Task: estimate the MGGAC result for a (100)-oriented film of PdZrAs2 (~8 Å thick, indexed on the ordered crystal's axes).
Answer: work function 4.72 eV

Q: What does PBEsol give for a neutral Zn-on-Hg antisite (next to 1 S and 3 Se) in HgZn2S2Se (space group P3m1) (36-atom cell, from the pure elements)?
A: The defect formation energy is -1.25 eV.